When aniline adsorbed on bare α-quartz SiO2(0001), closed by siloxane bridges (coverage 0.70 per nm², intact) is calculated with RPBE-D3//r²SCAN+rVV10 (remark: not checked against measurements), the adsorption energy (negative if bound) is -0.48 eV.
When the BH2OC(CH3)(CHC(CH3)(O)) surface species on Ni(111) is calculated with optB88-vdW//rev-vdW-DF2 (remark: the same calculation in rev-vdW-DF2 missed its lab check), the adsorption energy (negative if bound) is -1.31 eV and the formation energy (against BH3(g), H2O(g), CH4(g) and H2(g)) is 2.17 eV.